First-principles data

TlAu3Cs3 [C2/m] was studied in r2SCAN, where its states at the Fermi level equals 0.27 per eV per atom.